Formula & System & Theory & Remark & Deformation energy of the surface [eV] & Deformation energy of the adsorbate [eV] & Interaction energy of the deformed adsorbate and surface [eV] & Nonlocal dispersion term of the adsorption energy [eV] \\
\hline
AlMe2Cl adsorbed on amorphous SiO2 with 2.1 OSiMe3 and 2.1 OH per nm² & adsorbed as the whole molecule, 0.69 per square nanometre & r2SCAN+rVV10 & distant slab atoms move, so it may depend on the cell's size; one small patch, and a learned potential made the glass; the surface is metastable, as it has a lower form & 0.32 & 0.35 & -2.03 & -0.37 \\